rutile tin dioxide, Ni atom occupying a Sn lattice site (NiSn), charge -1, spin 3/2, about D2h symmetry / r²SCAN on HSE06 geometries (remark: the ground state is unsure) / total nickel spin population 2.07 electrons / total oxygen spin population 0.92 electrons / total tin spin population 0.01 electrons